Simulation summary

Au$_4$Mg$_4$Sc$_3$ in Immm, no. 71
functional: DFT (r2SCAN)
elastic stiffness C44: 31.7 GPa
elastic stiffness C55: 33.3 GPa
elastic stiffness C66: 39.6 GPa

AmCl$_4$La in C2/c, no. 15
functional: r2SCAN+rVV10
net magnetization: 0.0 μ_B/atom

CsRu(PO4)2 in P-3
functional: DFT (r2SCAN)
E above hull: 0.0 meV atom⁻¹
cohesive energy E$_c$: 5.04 eV/atom
crystallographic density D$_x$: 3.77 g/cm³

ErInZn in P6$_3$/mmc, no. 194
functional: DFT (r2SCAN)
reflectivity (450 nm): 45 %
reflectivity (550 nm): 42 %
reflectivity (633 nm): 50 %
reflectivity (650 nm): 53 %

As$_4$Ni$_7$Zr$_3$ in C2/m, no. 12
functional: DFT (r2SCAN)
average interband contribution to Im(ε) in the 800–2500 nm range: 32

V3Ga in Cmcm
functional: DFT (r2SCAN)
remark: metallic, and in good metals electrons carry most of the heat
K/μ: 1.83
longitudinal wave speed c$_L$: 6.34 km s⁻¹
transverse wave speed c$_T$: 3.56 km s⁻¹
Debye sound velocity v$_D$: 3.96 km s⁻¹
θ$_{Debye}$: 495 K
glass limit of κ$_{lat}$: 1.3 W m⁻¹ K⁻¹
measured: V3Ga (Pm-3n): Debye temperature 310 K (0 K, calorimetric, argon-quenched from 1250 °C)

Cl$_9$Cs$_3$Ti$_2$ in P6$_3$/mmc, no. 194
functional: r2SCAN+U+rVV10
basal-plane hole effective mass: 20 m0

Ag$_2$BaSe$_2$SiTe$_2$ in C2, no. 5
functional: r2SCAN+rVV10
heat of formation: -0.8 eV/atom

La2ScIn in I4/mmm
functional: DFT (r2SCAN)
lanthanum 5d density of states at the Fermi energy per eV per lanthanum atom: 1.10
lanthanum 4f density of states at the Fermi energy per eV per lanthanum atom: 0.11
scandium 3d density of states at the Fermi energy per eV per scandium atom: 0.80
indium 5s density of states at the Fermi energy per eV per indium atom: 0.009
indium 5p density of states at the Fermi energy per eV per indium atom: 0.23

I$_4$TlV in P$\bar{1}$, no. 2
functional: r2SCAN+U+rVV10
in-plane hole mass: 0.59 m0
effective hole mass for density of states calculations: 1.0 m0
effective DOS N$_v$ (T = 300 K): 2.6e+19 per cm³
splitting between the top valence band and the next same-spin band: 0.28 eV
absolute VBM↑–VBM↓ separation: 0.06 eV

BaCu$_2$Ga in Pmmn, no. 59
functional: DFT (r2SCAN)
electric field gradient V$_{zz}$ at Ba: -13.6 ×10²¹ V/m²
asymmetry parameter η of the Ba EFG tensor: 0.25
Ba quadrupolar coupling magnitude: 77.7 MHz
highest Ba NQR frequency: 39.3 MHz
electric field gradient V$_{zz}$ at Cu: 6.28 ×10²¹ V/m²
asymmetry parameter η of the Cu EFG tensor: 0.18

YZrRu in P-62m
functional: DFT (r2SCAN)
yttrium 4d density of states at the Fermi energy per eV per yttrium atom: 0.94
zirconium 4d density of states at the Fermi energy per eV per zirconium atom: 1.38
ruthenium 4d density of states at the Fermi energy per eV per ruthenium atom: 0.50